First-principles data

We ran r2SCAN meta-GGA on K3Pr2SmO6 [C2/m] and found that its formation energy per atom is -2.83 eV atom⁻¹. When ZrC5H5Br3 [P-1] is calculated with r2SCAN+rVV10, the compression modulus is 16 GPa. We ran r2SCAN+rVV10 on tetragonal PaF5 [No. 87] and found that its Pugh's ductility index (B/G) is 1.86, its vl is 2.96 km s⁻¹, its transverse elastic wave velocity vt is 1.66 km s⁻¹, its mean acoustic wave velocity is 1.85 km s⁻¹, its Debye temperature θD is 223 K and its κ_min is 0.57 W/(m·K). When monoclinic CsKBe2Cl6 [No. 15] is calculated with r2SCAN+rVV10, the average Bader charge of Cs is 0.89 e, the average Bader charge of K is 0.88 e, the average Bader charge of Be is 1.72 e and the average Bader charge of Cl is -0.87 e.